hybrid DFT (HSE06) gives a (100) slab of NbAgSe3 in Cmcm (6.9-Å-thick slab) a theoretical energy gap of 0.90 eV.

LAK gives a neutral vacant Sn site (Va_Sn) in NaCl-type SnSe (32 atoms per supercell) a theoretical electronic gap between occupied and empty levels of 0.000 eV.

r²SCAN+SOC gives Pt8Te in I4/mmm a mean density of states in a window of roughly ±0.4 eV centred on EF of 0.906 states/eV per atom.

BEEF-vdW predicts that a (001) slab of MnSbTe in P21/c (11.8-Å-thick slab) has a mean density of states in a window of roughly ±0.2 eV centred on EF of 0.513 states/eV per atom, a near-EF spin polarization of -59.58 % and a maximum spin magnetic moment on a single atom of 2.808 Bohr magnetons.

DFT (r2SCAN) gives a (110) slab of WMgCa2N4 in Pmn21 (9.5-Å-thick slab) an ionisation energy of 3.66 eV.

DFT-PBEsol predicts that Cr on the Mo site (Cr_Mo) (site 1 of 3) in Mo3W3TaN7 in Cm (substituted fraction x = 1/9) has an energy of substitution of -0.59 eV.

MACE-MPA-0 (machine-learned potential) predicts that TiTa4C5 in Immm has a GH of 218.4 GPa, an E_Hill of 542.9 GPa, a νH of 0.243, an isotropic aggregate VP of 7.146 km s⁻¹, a vt (polycrystal) of 4.164 km s⁻¹ and a ΘD (elastic) of 619.0 K.

DFT (LDA) predicts that ScCr6Ge6 in P6/mmm has a mean density of states in a window of roughly ±0.4 eV centred on EF of 0.834 states/eV per atom.